## a bilayer of ZrSSe (S-Zr-Se from the bottom) on SnS2 midway between AbC AbC and AbC BcA stacking, sites lettered from the bottom, anions in capitals, strained to a common lattice
optB86b-vdW results
remark: not checked against measurements; sensitive to the choice of valence shells
relative stacking energy (AbC AbC taken as zero): 24.33 meV per unit cell
vdW gap d_vdW (atomic plane to atomic plane): 3.074 angstrom

## monolayer ZrSSe on monolayer PtSe2, S-Zr-Se from the bottom, in the stacking halfway between AbC AbC and AbC BcA, stacking listed bottom to top, anions in uppercase, layers strained to a common in-plane lattice constant
r2SCAN+rVV10 results
remark: not checked against measurements
relative stacking energy (AbC AbC taken as zero): 25.32 meV per unit cell
vdW gap d_vdW (atomic plane to atomic plane): 3.172 angstrom
dipole potential step (upper vacuum relative to lower vacuum): -86.3 mV